Formula & Space group & System & Functional & Remark & Result \\
\hline
TaNbCr$_3$Co & P2/m, No. 10 & 1 + 1 superlattice & GGA-PBEsol & - & N(E) within ~0.4 eV of E$_F$ 1.326 states/eV per atom; spin polarisation of the electronic states near the Fermi level -0.26 %; highest spin moment of any atom 0.179 μB \\
Ru$_2$Si & Pnma, No. 62 & - & MS-PBEl & - & N(E) within ~0.4 eV of E$_F$ 0.738 states/eV per atom \\
La$_2$Lu$_2$Ge$_2$O & I4/mmm, No. 139 & - & optPBE-vdW & - & N(E) within ~0.4 eV of E$_F$ 0.742 states/eV per atom \\
ZrTiGe2 & Pmma & - & LAK & doubtful & N(E) within ~0.4 eV of E$_F$ 0.467 states/eV per atom \\
Pt2NiGa & I4/mmm & - & optB88-vdW & - & N(E) within ~0.4 eV of E$_F$ 1.000 states/eV per atom; spin polarisation of the electronic states near the Fermi level -20.14 %; highest spin moment of any atom 0.266 μB \\
Fe$_3$AlSiGe & P4/mmm, No. 123 & 1 + 1 superlattice & HSE06 hybrid DFT & - & N(E) within ~0.4 eV of E$_F$ 0.188 states/eV per atom \\
LaPdAl$_2$ & Cmcm, No. 63 & - & r²SCAN-L & - & N(E) within ~0.4 eV of E$_F$ 0.758 states/eV per atom \\
Ta$_2$Nb$_2$FePt & Cmme, No. 67 & 1 + 1 superlattice & r2SCAN meta-GGA & - & N(E) within ~0.4 eV of E$_F$ 0.903 states/eV per atom \\